* K2Bi8Se13 (space group P-1), As substituting for Se (site 4 of 7), 1 in 26: HSE06 theoretical widest DOS gap near the Fermi level E<sub>F</sub> 1.061 eV, theoretical energy gap between occupied and unoccupied states 0.000 eV [expt.: undoped K2Bi8Se13 (phase not stated): band gap 0.76 eV]
* Fe<sub>3</sub>Ge (space group Cmcm, #63): PBEsol magnetization M 1.55 μ_B/atom [expt.: Fe3Ge (hexagonal D0_19 (ε), P63/mmc): saturation moment per atom 1.65 μB (0 K)]
* CuIn<sub>2</sub>Sn<sub>2</sub> (space group C2/c, #15): r2SCAN theoretical bandgap 0.00 eV
* Mg<sub>4</sub>IrZn (space group I4/m, #87), Ag at the Ir position, 1 in 10: HSE06 (remark: doubtful) substitutional energy 1.28 eV
* Ta<sub>2</sub>Rh<sub>3</sub> (space group Fdd2, #43): PET-MAD-S 1.6 (machine-learned potential) E<sub>f</sub> -0.51 eV/atom
* Sc<sub>4</sub>C<sub>3</sub> (space group I-43d, #220), Rh at the Sc position, 1 in 16: PET-OMat-S (machine-learned potential) substitutional energy 2.21 eV
* LaPTe, (010)-cut slab, about 8 Å thick (on the ordered crystal's own axes), with S for the outermost Te: optB88-vdW theoretical minimum direct band gap 0.216 eV
* CsKNa<sub>2</sub>Te<sub>2</sub>(10-10) surface (space group P-3m1, #164), 13.9 Å film: PET-OMat-S (machine-learned potential) surface formation energy 0.43 J/m²
* BaCe<sub>2</sub>ZnS<sub>5</sub> (space group I4/mcm, #140), Se at the S position (4-fold site), 1 in 20: PBEsol substitutional energy 0.39 eV
* BiSbSe<sub>2</sub>Te (space group R3m, #160), free-standing 2D crystal, 1 layer: r2SCAN+D3(BJ) CBM effective mass 0.11 m₀
* PbBiPO5 (space group P-1): MACE-MPA-0 (machine-learned potential) mean atomic volume 16.1 Å^3/atom
* LaCuZnGa<sub>2</sub> (space group I-4m2, #119), neutral Cu-on-Ga antisite, 25-atom cell: r2SCAN average outward breathing displacement of the defect's nearest neighbours -0.049 Å, maximum displacement of a host atom from its unrelaxed position 0.122 Å
* Ti<sub>2</sub>NbSn (space group Fm-3m, #225), neutral Ti-on-Sn antisite, 32-atom cell, from the pure elements: PET-MAD-S 1.6 (machine-learned potential) E<sub>form</sub> 1.36 eV
* Ba2SrPd9 (space group C2/m), neutral Sr interstitial, 36-atom cell, from the pure elements: PBEsol (remark: doubtful: it relaxed to a cell whose proportions differ from the given one's by over 8%) E<sub>form</sub> 1.08 eV
* LaNi<sub>2</sub>GeSb (space group P4/nmm, #129): PET-OMat-S (machine-learned potential) elastic tensor component C<sub>44</sub> 21.52 GPa, Hill-averaged Poisson ratio 0.354, v<sub>L</sub> (polycrystal) 4.298 km s⁻¹, isotropic aggregate V<sub>S</sub> 2.044 km s⁻¹, θ<sub>D</sub> from the mean sound velocity 257.6 K
* Ta<sub>2</sub>Nb<sub>3</sub>CN<sub>4</sub> (space group P-6m2, #187), vanadium at the Nb position (site 2 of 2), 1 in 12: mBEEF electronic DOS in a window of about ±0.4 eV centered on the Fermi energy 0.303 states/eV per atom